Simulation summary

Crystal; Symmetry; Theory; p-type limit of EF − EV [eV]
SiAsTe₃; R3̄; r2SCAN+rVV10 with HSE06 band edges; -0.17